Computed values

## Ti$_{5}$Nb$_{4}$Ir [P4/mmm]
HSE06 results
remark: doubtful: it relaxed to a cell whose proportions differ from the given one's by over 8%
E$_{form}$: -0.1 eV atom⁻¹

## Zr4S5Se2Te [P3m1], at 6 GPa
r²SCAN+D3(BJ) results
cell volume per atom: 21 Å³/atom